Simulation summary

| Formula | Space group | System | Theory | Remark | Computed energy gap [eV] |
|---|---|---|---|---|---|
| tetragonal Cs₂SnCl₂At₂ | I4/mmm, No. 139 | at 2 GPa | DFT (LDA) | - | 1.16 |
| C20H10Cl8O4 | P-1 | - | DD-PBE0 | - | 4.32 |
| MoPtGa | Cmmm | +2% uniaxial strain along [100] | DFT (r2SCAN) | - | 0.00 |
| Mg2Y3Sn | P-3m1 | +2.4% biaxial strain in the (0001) plane, other dimensions held | hybrid DFT (HSE06) | - | 0.00 |
| Gd2CN2O2 | P-3m1 | - | OFR2 | - | 3.08 |
| orthorhombic TaGeW₂Si₂ | Amm2, No. 38 | - | hybrid DFT (HSE06) | - | 0.00 |
| MnSn2O2Cl2 | C2/m | spins up-up-down | B3LYP | - | 3.77 |
| tetragonal Pb₂ScTaO₆ | P4/mmm, No. 123 | - | DFT (r2SCAN) | - | 2.45 |
| orthorhombic Ag₃PSe₄ | Pmn2₁, No. 31 | -3% biaxial strain in the (001) plane | hybrid DFT (HSE06) | doubtful: this method may have relaxed the cell to another structure than the given one | 1.35 |
| triclinic C₂₃H₁₂F₃NO₆S₄ | P1̄, No. 2 | at 2 GPa | rVV10 | - | 0.77 |
| Ru2As2TeSe | P-1 | at 4 GPa | hybrid DFT (HSE06) | - | 1.64 |
| tetragonal Rh₈Au | I4/mmm, No. 139 | -2% biaxial strain in the (001) plane | DFT (PBEsol) | - | 0.00 |